Calculated properties

Q: What does PBEsol give for CuGaSTe (space group Cc, monoclinic)?
A: The calculated band gap is 0.5 eV.

Q: What does LDA give for W replacing Al in orthorhombic AlO3Y (1 out of 8)?
A: The total magnetic moment per cell is 3 μB.

Task: estimate the v2-sregTM result for the (100) NbRh5 surface (space group Cmmm, orthorhombic) (5.7 Å thick).
Answer: near-Fermi-level density of states (DOS, window half-width ≈ 0.2 eV) 1.492 states/eV per atom

Task: estimate the r2SCAN result for a neutral Ge-on-Si antisite (site 1 of 5) in Ge7Si5 (space group Pm, monoclinic) (24-atom simulation cell, Ge-rich chemical potentials).
Answer: formation energy E_f 0.0 eV

Q: What does r2SCAN+rVV10+SOC give for P replacing Se in Pb4SSe2Te (space group Cmmm, orthorhombic) (1 out of 8) (remark: doubtful: it includes the strain energy of another functional's geometry)?
A: The ΔE_sub is 1.9 eV.

Q: What does mBEEF give for the (010) surface of In2TeMoO8 (space group Cmmm) (3.5 Å film) (remark: doubtful: it includes the strain energy of another functional's geometry)?
A: The surface energy σ is 0.7 J m-2.

Q: What does SevenNet-0 (machine-learned potential) give for Bi replacing Hf (3-fold site) in C4Hf8N (space group R-3m, rhombohedral) (1 out of 16)?
A: The ΔE_sub is 2.6 eV.

Task: estimate the PBEsol result for a neutral K vacancy defect in HInK (space group R-3m, rhombohedral) (24-atom cell, chemical potentials of the pure elements).
Answer: formation energy E_f 1.0 eV

Task: estimate the PBEsol result for the (100) Co8Rh surface (space group I4/mmm, tetragonal) (11.2 Å thick).
Answer: WF 4.5 eV

Q: What does LDA give for a neutral Ag vacancy defect (site 3 of 4) in Ag4Al3 (space group P1, triclinic) (calculated in a cell of 28 atoms)?
A: The near-Fermi-level density of states (DOS, window half-width ≈ 0.4 eV) is 0.309 states/eV per atom.

Task: estimate the LDA result for a 2D sheet of ClOTi (space group Pmmn, orthorhombic) (thickness 1 layer).
Answer: near-Fermi-level density of states (DOS, window half-width ≈ 0.2 eV) 0.530 states/eV per atom

Q: What does MS2 give for BaBi2Cu2S6Sr (space group Amm2, orthorhombic) (remark: doubtful)?
A: The orientationally averaged effective hole mass (harmonic average) is 1.908 mₑ.

Q: What does PBEsol give for the (100) surface of Pb3Sn2Se5 (space group Immm) (8.5 Å film)?
A: The VBM depth below vacuum is 4.5 eV.

Task: estimate the r2SCAN result for Y substituting for Sr in SrSc2TiO6 (space group Pmn21) (1 in 4).
Answer: total magnetic moment per cell 1 μB and highest spin moment of any atom 0.670 μB

Q: What does HSE06 give for Ga4Hf3Mg4Rh4Zr (space group P-43m, cubic)?
A: The near-Fermi-level density of states (DOS, window half-width ≈ 0.4 eV) is 0.351 states/eV per atom.

Task: estimate the LDA result for Pb replacing In in InO (space group I4/mmm, tetragonal) (5.56% Pb substitution) (remark: doubtful).
Answer: total magnetic moment per cell 0.234 μB and highest spin moment of any atom 0.081 μB